Simulation summary

Q: What does r²SCAN give for nickel interstitial at the 90-degree C-core basal-plane Shockley partial in SiC in P6_3mc, #186 (4H polytype, Burgers vector 1/3⟨1-100⟩, line along ⟨11-20⟩, glide plane (0001), core structure: glide set, with the single-period reconstruction, one defect per 12.3 Å of line)?
A: The nearest-neighbour distance of Ni in the bulk, charge state 0 is 1.98 angstrom, the Lowdin charge of Ni, bulk defect in charge state 0 is 0.68 e and the bulk defect relaxation volume (q = 0) is 8.6 Å³.